Computed values

[GGA-PBE] MnNi2 (I4/mmm), (110) surface, 7.5 Å film: theoretical band gap = 0.0 eV
[GGA-PBE] orthorhombic ordered CoNiAs1.5P0.5 (Pmm2, #25) (remark: doubtful: the cell and its end members may not have kept one structure): energy of mixing ΔE_mix (reference states: CoNiAs2 and CoNiP2, both in space group Pmma) = 9.898 meV/atom
[PET-OMAD-S (machine-learned potential)] cubic Zr3TaC4 (Pm-3m, #221): polycrystalline shear modulus in the Voigt-Reuss-Hill approximation = 159.4 GPa, Hill Young's modulus E_H = 390.2 GPa, energy of mixing ΔE_mix (reference states: TaC and ZrC, both in space group Fm-3m) = -37.04 meV/atom, VRH Poisson's ratio = 0.224, isotropic aggregate V_P = 7.230 km/s, isotropic aggregate V_S = 4.312 km/s
[PBE+D4] covellite CuS (P63/mmc), (0001) surface, 13.5 Å film: electronic DOS in a window of about ±0.2 eV centered on the Fermi energy = 0.225 states/eV per atom
[PBE0@PBE] SrSbBr (Fdd2), (100) surface, 3.7 Å film (remark: doubtful: the cells may differ in a second way, such as a distortion that only some of them made, so their differences needn't come from the stated change): EA = 2.4 eV
[WC] triclinic Fe2SbAsS2 (P-1, #2), (010) slab, 16.1 Å film (remark: doubtful): work function = 4.5 eV
[GGA-PBEsol] orthorhombic PdSn: E_f = -0.6 eV atom⁻¹
[GGA-PBE] tetragonal TiHfCN (P4/mmm, #123), (110) slab, 6.8 Å film: theoretical band gap = 0.0 eV
[GGA-PBE] hexagonal AuGaO2 (P63/mmc, #194), neutral antisite Ga on the Au sublattice (Ga_Au), 32-atom cell: mean outward relaxation of the nearest neighbours around the defect = 0.042 angstrom, maximum atomic displacement in the host lattice = 0.042 angstrom
[DFT-LDA] HfTiSi2, (010) film, about 10 Å thick (on the ordered crystal's own axes), with Ta for the outermost Hf: electronic DOS in a window of about ±0.2 eV centered on the Fermi energy = 0.723 states/eV per atom, maximum spin magnetic moment on a single atom = 0.000 μ_B
[MACE-MPA-0 (machine-learned potential)] rhombohedral PtHg2GaPb2 (R-3m, #166), Zn at the Ga position (Zn_Ga), 1 in 4: energy of substitution = 0.0 eV
[GGA-PBE] GeSi2N4 (P21/m): theoretical largest gap near E_F = 3.721 eV, theoretical energy gap between occupied and unoccupied states = 3.721 eV
[GGA-PBEsol] zinc blende GaAs (F-43m, #216), neutral vacancy on the As sublattice (V_As), 32-atom cell, As-rich (remark: doubtful: it includes the strain energy of another functional's geometry): defect formation energy = 3.5 eV
[r²SCAN] KAg2AsO4 (I-42m), (100) surface, 5.9 Å film: EA = 4.2 eV
[GGA-PBE] rhombohedral CuAlSn2O6 (R3, #146), Cd at the Al position (Cd_Al), 1 in 4: energy of substitution = 4.3 eV
[PET-MAD-S 1.6 (machine-learned potential)] w-InN: E_f = -0.1 eV atom⁻¹ [experiment: formation enthalpy = -4.6 kcal/mol, or -0.0997 eV/atom (wurtzite, 298 K)]
[GGA-PBEsol] hexagonal NiFe (P-6m2, #187), (11-20) slab, 4.9 Å film (remark: doubtful): DOS spin polarization near E_F = -75.15 %
[MS2] tetragonal ordered Cs0.25Rb0.75I0.5Br0.5 (I4/mmm, #139) (remark: doubtful: it includes the strain energy of another functional's geometry): E_f = -1.8 eV atom⁻¹
[GGA-PBE] orthorhombic ordered In0.5Ga0.25Al0.25P (Pmm2, #25): bulk modulus B_0 = 69 GPa
[GGA-PBE] monoclinic Co5Cu (Cm, #8): V/N = 11 Å3/atom
[GGA-PBE] rock salt ScN, (001) slab, 15.8 Å film: work function = 3.6 eV
[DFT-LDA] tetragonal Nb3Ga2 (P4/mbm, #127), neutral vacancy on the Nb sublattice (V_Nb) (4-fold site), 30-atom cell: electronic DOS in a window of about ±0.4 eV centered on the Fermi energy = 0.536 states/eV per atom
[HSE06@PBE] GaAlN2 (P3m1), (11-20) surface, 7.9 Å film: ionization energy = 6.6 eV
[GGA-PBE] tetragonal TlGaTe2 (I4/mcm, #140), (101) slab, 5.3 Å film: ionization energy = 4.7 eV